DFT results

formula	symmetry	functional	density [g/cm³]	energy above competing phases [meV/atom]	cohesive energy [eV/atom]	states at Fermi level [per eV per atom]
YScMnNiIr	Cc	DFT (r2SCAN)	7.97	70	5.19	0.72
intermetallic HfTa2Sn3	Fmmm	DFT (r2SCAN)	11.77	26	5.48	0.39